Calculated properties

r²SCAN+D3(BJ) run on 4Hb-TaSe2 [P63/mmc], C substituting for Se (site 2 of 2), 1 in 24 finished: ΔE_sub = 2.91 eV